First-principles data

gas-phase oxidative addition of H$_{2}$S to Ni(CO)$_{3}$ to form NiH(SH)(CO)$_{3}$
functional: PBE0-D3(BJ)//ωB97X-D3(BJ)
remark: the same calculation in ωB97M-V missed its lab check on transition metals' reaction enthalpies; a species has a lower, rearranged form
reaction enthalpy ΔH$_{r}$ (298 K): 43.8 kJ/mol

gas-phase addition MoO2Br2 + SiCl(CH3)3 → MoO(Si(CH3)3(O))Br2Cl
functional: PBE0-D3(BJ)//ωB97X-D3(BJ)
remark: not checked against measurements
reaction enthalpy ΔH$_{r}$ (298 K): -33.1 kJ/mol

metathesis reaction Nb(CH$_{3}$)F$_{4}$ + Al(CH$_{3}$)$_{3}$ → Nb(CH$_{3}$)$_{2}$F$_{3}$ + Al(CH$_{3}$)$_{2}$F in the gas phase
functional: PBE0-D3(BJ)//ωB97X-D3(BJ)
remark: not checked against measurements
reaction enthalpy ΔH$_{r}$ (298 K): -31.0 kJ/mol

gas-phase insertion reaction of GeH$_{2}$ with BBr$_{3}$ giving BBr$_{2}$GeH$_{2}$Br
functional: PW6B95-D3(BJ)//ωB97X-D3(BJ)
reaction enthalpy ΔH$_{r}$ (298 K): -166.7 kJ/mol

protonolysis channel of the gas-phase RhF$_{6}$ + HN(CH$_{3}$)$_{2}$ reaction leading to Rh(N(CH$_{3}$)$_{2}$)F$_{5}$ + HF
functional: PW6B95-D3(BJ)//ωB97X-D3(BJ)
remark: the same calculation in ωB97M-V missed its lab check on transition metals' reaction enthalpies; spin-contaminated
reaction enthalpy ΔH$_{r}$ (298 K): -284.0 kJ/mol

the gas-phase ligand exchange Cu(dmap)2 + AlCl3 → Cu(dmap)Cl + Al(dmap)Cl2, dmap: 1-dimethylamino-2-propoxide
functional: PW6B95-D3(BJ)//ωB97X-D3(BJ)
remark: not checked against measurements
reaction enthalpy ΔH$_{r}$ (298 K): -128.0 kJ/mol

the gas-phase abstraction Al(N(CH3)2)3 + CH3 → Al(CH3NCH2)(N(CH3)2)2 + CH4
functional: r2SCAN-D4//ωB97X-D3(BJ)
reaction enthalpy ΔH$_{r}$ (298 K): -59.3 kJ/mol

gas-phase formation of TaF$_{2}$I$_{3}$ and HF from TaF$_{3}$I$_{2}$ and HI by protonolysis
functional: PBE0-D3(BJ)//ωB97X-D3(BJ)
remark: the same calculation in ωB97M-V missed its lab check on transition metals' reaction enthalpies
reaction enthalpy ΔH$_{r}$ (298 K): 30.7 kJ/mol

the gas-phase protolysis MoF6 + PH3 → Mo(PH2)F5 + HF
functional: r2SCAN-D4//ωB97X-D3(BJ)
remark: the same calculation in ωB97M-V missed its lab check on transition metals' reaction enthalpies
reaction enthalpy ΔH$_{r}$ (298 K): 101.0 kJ/mol

gas-phase abstraction Ir(EtCp)(CO)2 + O → Ir(cyclo[C(CH2CH2)CHCHCHCH])(CO)2 + OH
functional: PW6B95-D3(BJ)//ωB97X-D3(BJ)
remark: the same calculation in ωB97M-V missed its lab check on transition metals' reaction enthalpies
reaction enthalpy ΔH$_{r}$ (298 K): -4.8 kJ/mol

gas-phase protolysis Mo(CH2CHCH2)Cp(CO)2 + (CH3)2NNH2 → Mo(CH3N(CH3)NH)Cp(CO)2 + CH3CHCH2
functional: ωB97M-V//ωB97X-D3(BJ)
remark: this method missed its lab check on transition metals' reaction enthalpies
reaction enthalpy ΔH$_{r}$ (298 K): 2.7 kJ/mol
Gibbs free energy of reaction at 100 °C and 1 bar: 1.9 kJ/mol
Gibbs free energy of reaction at 200 °C and 1 bar: 1.9 kJ/mol
Gibbs free energy of reaction at 300 °C and 1 bar: 1.9 kJ/mol
Gibbs free energy of reaction at 400 °C and 1 bar: 2.0 kJ/mol

gas-phase protolysis NbH3Cp2 + CH3OH → NbH3(CH3O)Cp + CpH
functional: ωB97M-V//ωB97X-D3(BJ)
remark: this method missed its lab check on transition metals' reaction enthalpies
reaction enthalpy ΔH$_{r}$ (298 K): 96.7 kJ/mol
Gibbs free energy of reaction at 100 °C and 1 bar: 81.4 kJ/mol
Gibbs free energy of reaction at 200 °C and 1 bar: 77.9 kJ/mol
Gibbs free energy of reaction at 300 °C and 1 bar: 74.6 kJ/mol
Gibbs free energy of reaction at 400 °C and 1 bar: 71.3 kJ/mol

ligand-exchange pathway from RhCl3 + SiH2I2 to RhCl2I + SiH2ClI in the gas phase
functional: ωB97M-V//ωB97X-D3(BJ)
remark: not checked against measurements; a ground state's spin is unsure
reaction enthalpy ΔH$_{r}$ (298 K): -64.7 kJ/mol
Gibbs free energy of reaction at 100 °C and 1 bar: -71.4 kJ/mol
Gibbs free energy of reaction at 200 °C and 1 bar: -73.2 kJ/mol
Gibbs free energy of reaction at 300 °C and 1 bar: -75.1 kJ/mol
Gibbs free energy of reaction at 400 °C and 1 bar: -77.0 kJ/mol

metathesis reaction SiH$_{2}$I$_{2}$ + BCl$_{3}$ → SiHClI$_{2}$ + BHCl$_{2}$ in the gas phase
functional: PBE0-D3(BJ)//ωB97X-D3(BJ)
remark: not checked against measurements
reaction enthalpy ΔH$_{r}$ (298 K): -12.8 kJ/mol

the gas-phase protolysis RuF5 + (CH3)3CNH2 → Ru((CH3)3CNH)F4 + HF
functional: PW6B95-D3(BJ)//ωB97X-D3(BJ)
remark: the same calculation in ωB97M-V missed its lab check on transition metals' reaction enthalpies
reaction enthalpy ΔH$_{r}$ (298 K): -142.8 kJ/mol

the gas-phase ligand exchange Si(OCH3)4 + AlCl3 → SiCl(OCH3)3 + Al(CH3O)Cl2
functional: r2SCAN-D4//ωB97X-D3(BJ)
remark: not checked against measurements
reaction enthalpy ΔH$_{r}$ (298 K): 24.5 kJ/mol

gas-phase protolysis MoCp2Cl2 + HCOOH → Mo(HCOO)Cp2Cl + HCl
functional: PW6B95-D3(BJ)//ωB97X-D3(BJ)
remark: the same calculation in ωB97M-V missed its lab check on transition metals' reaction enthalpies
reaction enthalpy ΔH$_{r}$ (298 K): 24.9 kJ/mol

gas-phase ligand exchange MoOCl$_{4}$ + CH$_{3}$C(O)OH → MoO(CH$_{3}$C(O)O)Cl$_{3}$ + HCl
functional: ωB97M-V//ωB97X-D3(BJ)
remark: this method missed its lab check on transition metals' reaction enthalpies
reaction enthalpy ΔH$_{r}$ (298 K): -15.2 kJ/mol
Gibbs free energy of reaction at 100 °C and 1 bar: -5.8 kJ/mol
Gibbs free energy of reaction at 200 °C and 1 bar: -3.1 kJ/mol
Gibbs free energy of reaction at 300 °C and 1 bar: -0.6 kJ/mol
Gibbs free energy of reaction at 400 °C and 1 bar: 1.8 kJ/mol

gas-phase reaction between MoO$_{2}$Cl$_{2}$ and N$_{2}$H$_{4}$ yielding the addition product MoO(NH$_{2}$NH)(OH)Cl$_{2}$
functional: PW6B95-D3(BJ)//ωB97X-D3(BJ)
remark: not checked against measurements
reaction enthalpy ΔH$_{r}$ (298 K): -45.1 kJ/mol

gas-phase reaction Cu(acac)2 + NH$_{2}$ → Cu(CH$_{3}$C(O)CHC(CH$_{2}$)O)(acac) + NH$_{3}$, acac: acetylacetonate
functional: r2SCAN-D4//ωB97X-D3(BJ)
remark: the same calculation in ωB97M-V missed its lab check on transition metals' reaction enthalpies
reaction enthalpy ΔH$_{r}$ (298 K): -57.7 kJ/mol

gas-phase protolysis Ir(acac)(cod) + HN(CH3)2 → Ir(N(CH3)2)(cod) + Hacac, Hacac: acetylacetone (enol), acac: acetylacetonate, cod: 1,5-cyclooctadiene
functional: PW6B95-D3(BJ)//ωB97X-D3(BJ)
remark: the same calculation in ωB97M-V missed its lab check on transition metals' reaction enthalpies
reaction enthalpy ΔH$_{r}$ (298 K): 159.8 kJ/mol

gas-phase formation of BCl(OH)$_{2}$ and HCl from BCl$_{2}$OH and H$_{2}$O by protonolysis
functional: ωB97M-V//ωB97X-D3(BJ)
reaction enthalpy ΔH$_{r}$ (298 K): -51.4 kJ/mol
Gibbs free energy of reaction at 100 °C and 1 bar: -45.6 kJ/mol
Gibbs free energy of reaction at 200 °C and 1 bar: -44.1 kJ/mol
Gibbs free energy of reaction at 300 °C and 1 bar: -42.6 kJ/mol
Gibbs free energy of reaction at 400 °C and 1 bar: -41.2 kJ/mol

gas-phase protolysis Pt(MeCp)(CH3)I2 + HI → Pt(MeCp)I3 + CH4
functional: PBE0-D3(BJ)//ωB97X-D3(BJ)
remark: the same calculation in ωB97M-V missed its lab check on transition metals' reaction enthalpies
reaction enthalpy ΔH$_{r}$ (298 K): -86.4 kJ/mol

the gas-phase ligand exchange IrH2F4 + AlH3 → IrH3F3 + AlH2F
functional: PW6B95-D3(BJ)//ωB97X-D3(BJ)
remark: not checked against measurements; a species has a lower, rearranged form; strong spin-orbit coupling is left out; a species is a high-lying quartet, not what would really form
reaction enthalpy ΔH$_{r}$ (298 K): -116.2 kJ/mol

vapor-phase conversion of HfF4 to Hf(CH3N(CH3)NH)F3 by protonolysis with (CH3)2NNH2 (byproduct HF)
functional: ωB97M-V//ωB97X-D3(BJ)
remark: this method missed its lab check on transition metals' reaction enthalpies
reaction enthalpy ΔH$_{r}$ (298 K): 49.5 kJ/mol
Gibbs free energy of reaction at 100 °C and 1 bar: 57.9 kJ/mol
Gibbs free energy of reaction at 200 °C and 1 bar: 60.3 kJ/mol
Gibbs free energy of reaction at 300 °C and 1 bar: 62.5 kJ/mol
Gibbs free energy of reaction at 400 °C and 1 bar: 64.6 kJ/mol

gas-phase abstraction reaction of Ta(CH$_{3}$O)$_{5}$ with NH$_{2}$ to give Ta(CH$_{3}$O)$_{4}$(HCHO) and NH$_{3}$
functional: PW6B95-D3(BJ)//ωB97X-D3(BJ)
remark: the same calculation in ωB97M-V missed its lab check on transition metals' reaction enthalpies
reaction enthalpy ΔH$_{r}$ (298 K): -59.8 kJ/mol

protonolysis channel of the gas-phase NbBr$_{5}$ + (CH$_{3}$)$_{3}$CNH$_{2}$ reaction leading to Nb((CH$_{3}$)$_{3}$CNH)Br$_{4}$ + HBr
functional: PBE0-D3(BJ)//ωB97X-D3(BJ)
remark: the same calculation in ωB97M-V missed its lab check on transition metals' reaction enthalpies
reaction enthalpy ΔH$_{r}$ (298 K): 10.0 kJ/mol

gas-phase abstraction Sc(acac)3 + CH3 → Sc(CH3C(O)CHC(CH2)O)(acac)2 + CH4, acac: acetylacetonate
functional: ωB97M-V//ωB97X-D3(BJ)
remark: this method missed its lab check on transition metals' reaction enthalpies
reaction enthalpy ΔH$_{r}$ (298 K): -44.1 kJ/mol
Gibbs free energy of reaction at 100 °C and 1 bar: -45.6 kJ/mol
Gibbs free energy of reaction at 200 °C and 1 bar: -46.0 kJ/mol
Gibbs free energy of reaction at 300 °C and 1 bar: -46.4 kJ/mol
Gibbs free energy of reaction at 400 °C and 1 bar: -46.8 kJ/mol

gas-phase oxidative addition of NH$_{3}$ to Mo(CH$_{2}$CHCHCH$_{2}$)$_{2}$ to form MoH(CH$_{2}$CHCHCH$_{2}$)$_{2}$(NH$_{2}$)
functional: PBE0-D3(BJ)//ωB97X-D3(BJ)
remark: the same calculation in ωB97M-V missed its lab check on transition metals' reaction enthalpies
reaction enthalpy ΔH$_{r}$ (298 K): -88.3 kJ/mol

gas-phase reaction Hf(MeCp)2(CH3)2 + Si(OH)(CH3)(OSiH3)2 → Hf(OSi(CH3)(OSiH3)2)(MeCp)2(CH3) + CH4, second reactant: a molecular model of a silanol beside a methyl; surface modeled: a low-k organosilicate
functional: PBE0-D3(BJ)//ωB97X-D3(BJ)
remark: not checked against measurements
reaction enthalpy ΔH$_{r}$ (298 K): -208.7 kJ/mol

gas-phase oxidative addition WCp2 + N2H4 → W(NH2)2Cp2
functional: PW6B95-D3(BJ)//ωB97X-D3(BJ)
remark: the same calculation in ωB97M-V missed its lab check on transition metals' reaction enthalpies; strong spin-orbit coupling is left out
reaction enthalpy ΔH$_{r}$ (298 K): -251.5 kJ/mol

the gas-phase ligand exchange PtCl2(CO)2 + GeH4 → PtHCl(CO)2 + GeH3Cl
functional: CCSD(T)//ωB97X-D3(BJ)
remark: not checked against measurements
reaction enthalpy ΔH$_{r}$ (298 K): -41.8 kJ/mol